Computed values

Formula	System	Theory	Mean Pb–host bond length ⟨d⟩ at a site in the outermost atomic layer [Å]	Average Pb–host bond length for Pb in the second atomic layer [Å]	avg. Pb-host bond length (Pb in atomic layer 3) [Å]	d̄_Pb-host, fourth atomic layer [Å]	Mean length of the Pb atom's bonds to the host (in the eighth atomic layer) [Å]
H-passivated Ge(111)	neutral Pb atom on Ge's site, 1.25 nm² supercell	r²SCAN+rVV10	2.63	2.64	2.65	2.63	2.62